First-principles data

tetragonal Pt2ZnGa2(100) slab (space group P4/mbm), 10.4-Å-thick slab
functional: vdW-DF-C09
work function: 4.78 eV

monoclinic Ba2HgPSb(100) slab (space group P21/m), 7.6-Å-thick slab
functional: HSE06 hybrid DFT
computed smallest direct gap: 1.033 eV

Cd2Hg3STe4 (space group Cm)
functional: r2SCAN meta-GGA
lattice constant a: 23.68 Å
lattice constant b: 4.560 Å
lattice constant c: 6.402 Å
density: 6.830 g/cm³
mean distance to the nearest neighbour: 2.723 Å
β of the conventional cell: 105.6 °

RuAl2 (space group I4/mmm), Mg substituting for Al, 1 in 18
functional: SCAN
remark: doubtful: it includes the strain energy of another functional's geometry
substitution energy: 1.05 eV

tetragonal Hf4Pd (space group I4/mmm)
functional: r2SCAN meta-GGA
volume: 20.5 Å³/atom

tetragonal TaRu3Ge2(110) slab (space group P4/mmm), 8.5-Å-thick slab
functional: rev-vdW-DF2
remark: doubtful: it includes the strain energy of another functional's geometry
surface energy: 1.59 J/m2

delafossite CuInO2 (space group R-3m), Se substituting for In, 1 in 7
functional: DFT (PBEsol)
computed widest gap near the Fermi level: 0.841 eV
computed gap between filled and empty levels: 0.000 eV

tetragonal Hf4FeGa (space group P4/mcc), point defect Pb_Ga, substitution level 1/4
functional: HSE03
density of states within about 0.4 eV of the Fermi level: 0.723 states/eV per atom

PbSnSSe (space group C2/m)
functional: r2SCAN meta-GGA
remark: doubtful: the cell's symmetry or starting geometry may have kept it from a lower structure
lattice constant a: 7.347 Å
density: 6.724 g/cm³
mean distance to the nearest neighbour: 2.974 Å

trirutile-type MgBi2O6(001) slab, 14.7-Å-thick slab
functional: HSE06 hybrid DFT
ionization energy: 7.81 eV

Sc2TeSe (space group P-6m2), (11-20) surface, 3.9 Å film
functional: r2SCAN meta-GGA
mean distance to the nearest neighbour: 2.694 Å
distance between the film's outermost nuclei: 3.033 Å
shortest distance between two atoms: 2.636 Å

cubic Ba3SiO5 (space group P-43m), point defect Sb_Si, substitution level 1/4
functional: HSE06 hybrid DFT
substitution energy: 7.19 eV

In5N2PAs2 (space group Imm2)
functional: HSE06 hybrid DFT
density of states within about 0.2 eV of the Fermi level: 0.017 states/eV per atom

rhombohedral BaPb3(0001) slab (space group R-3m), 22.6-Å-thick slab
functional: r2SCAN meta-GGA
density of states within about 0.2 eV of the Fermi level: 0.455 states/eV per atom

tetragonal Y5AuSe4 (space group I4/m)
functional: SevenNet-l3i5 (machine-learned potential)
shear modulus (Hill average): 22.45 GPa
Young's modulus (Hill average): 59.75 GPa
elastic constant C11: 122.3 GPa
elastic constant C12: 32.99 GPa
elastic constant C13: 15.92 GPa
elastic constant C33: 156.6 GPa

CdIn2O4 (space group I41/amd), V substituting for In, 1 in 8
functional: r2SCAN meta-GGA
lattice constant a: 6.471 Å
lattice constant c: 9.122 Å
mean distance from the doped site to its 6 nearest neighbours: 2.046 Å
change in volume per atom: -1.925 %

W3Mo2Ni (space group Amm2)
functional: r2SCAN meta-GGA
lattice constant a: 4.360 Å
lattice constant b: 3.230 Å
lattice constant c: 12.80 Å
density: 14.78 g/cm³
mean distance to the nearest neighbour: 2.634 Å
shortest distance between two atoms: 2.619 Å

trigonal TaFeTe2 (space group P3m1), two-dimensional (2D) nanosheet, 1L
functional: rVV10
energy of formation: -0.06 eV/atom

tetragonal IrRhNi2(100) slab (space group I-4m2), 7.2-Å-thick slab
functional: DFT (PBEsol)
surface energy: 2.89 J/m2

KAgF4 (space group I4/mcm), neutral K vacancy, 24-atom cell, from the pure elements
functional: TM
remark: doubtful: it includes the strain energy of another functional's geometry
defect formation energy: 7.19 eV

monoclinic HfTaNb4B8 (space group C2/m)
functional: OFR2
computed band gap: 0.00 eV

trigonal YSc3Zn8 (space group P3m1), point defect V_Sc[0] (next to 1 Sc, 3 Y and 12 Zn), supercell size: 36 atoms, reference: pure elements
functional: DFT (PBEsol)
defect formation energy: 1.26 eV

CsS3 (space group P-1), (010) surface, 9.1 Å film
functional: DFT (PBEsol)
surface energy: 0.10 J/m2

tetragonal LaTa2Ru3 (space group P4/mmm)
functional: DFT (PBEsol)
lowest optical phonon at the zone centre (negative if imaginary): 59.72 cm⁻¹